Simulation summary

Ba2TiSnO6 (space group #123) by r2SCAN -> calculated bandgap energy 2.2 eV
Ba2AsVO6 (space group #6), with the lattice vectors of Ba2SbVO6 by PBEsol -> calculated bandgap energy 0.0 eV
SiSn (space group #186) by LDA -> calculated bandgap energy 0.3 eV
Cs2AgYBr6 (space group #139) by r2SCAN -> calculated bandgap energy 3.9 eV
NaLiNb2O6 (space group R3) by LDA -> calculated bandgap energy 3.0 eV
SrCaNCl (space group R3m), +3.6% biaxial strain in the (0001) plane, other dimensions held by PBE -> calculated bandgap energy 2.1 eV
InAlS3 (space group #8) by HSEsol -> calculated bandgap energy 1.8 eV
IrRhCo2 (space group #8), ε = +2% along [010], all other strain components zero by optB88-vdW -> calculated bandgap energy 0.0 eV
SnGe2SiO8 (space group #12), under uniaxial strain of -1% in the [001] direction by PBEsol -> calculated bandgap energy 1.9 eV
rock-salt GaN (space group Fm-3m) by PBEsol -> calculated bandgap energy 0.5 eV; vs measured: GaN (wurtzite, P63mc): band gap = 3.44 eV (300 K)
LaOH (space group #70) by PBE -> calculated bandgap energy 2.3 eV
TiVSi2 (space group #47) by PBE -> calculated bandgap energy 0.0 eV
h-BN, under uniaxial strain of +1% in the [1-100] direction by HSE06@PBE -> calculated bandgap energy 4.8 eV; vs measured: unstrained BN (hexagonal, P63/mmc): band gap = 6.4 eV (approximate)
Cr2OSI2 (space group #25), pressurized to 2 GPa by B3LYP -> calculated bandgap energy 1.9 eV
NbWMo2S8 (space group #25), sheared by +1.5% between the [100] and [001] axes by LDA -> calculated bandgap energy 0.0 eV
Hg2SeTe (space group R3m), on the lattice of Cd2SeTe by HSE06 -> calculated bandgap energy 0.0 eV
KCoO4 (space group I41/a) by AM05 -> calculated bandgap energy 0.3 eV
CoFe (space group #187), under biaxial strain of -1% in the (0001) plane by r2SCAN -> calculated bandgap energy 0.0 eV; vs measured: unstrained CoFe (phase not stated): band gap = 0 eV (metallic, no gap)
GeSi5N8 (space group Pm) by PBE -> calculated bandgap energy 3.9 eV
ZnSnO3 (space group #161) by HSE06@PBE -> calculated bandgap energy 2.7 eV; vs measured: band gap = 3.4 eV
CsRbLi4Cl6 (space group #12) by HSE06@PBE -> calculated bandgap energy 6.4 eV
HfGe2Si3N8 (space group #5) by LDA -> calculated bandgap energy 2.0 eV
In3GaAlP5 (space group #160) by r2SCAN -> calculated bandgap energy 1.2 eV
CrB-type CuZr by LDA -> calculated bandgap energy 0.0 eV
LuNbO4 (space group #13), (001) plane strained biaxially by +1.5%, remaining dimensions unchanged by HSE06@PBE -> calculated bandgap energy 5.4 eV
ThRu3Si2 (space group #191), under biaxial strain of +2% in the (11-20) plane by PBEsol -> calculated bandgap energy 0.0 eV
gamma-InSe (space group R3m) by HSE06@PBE -> calculated bandgap energy 0.9 eV; vs measured: band gap = 1.25 eV (γ, single crystal, 298 K, PL peak energy, exfoliated multilayer flake about 20 nm thick, photoluminescence)
Pb2ZrTiO6 (space group P4mm) by PBE -> calculated bandgap energy 2.3 eV
anhydrite (CaSO4) by optB88-vdW -> calculated bandgap energy 5.7 eV
As2Se3, 2D sheet, uniaxial strain of -1.6% parallel to the shortest primitive vector by LDA -> calculated bandgap energy 1.3 eV
Zr6PtGa2 (space group P-62m) by r2SCAN+rVV10 -> calculated bandgap energy 0.0 eV
CoCuSnBi (space group #156) by WC -> calculated bandgap energy 0.0 eV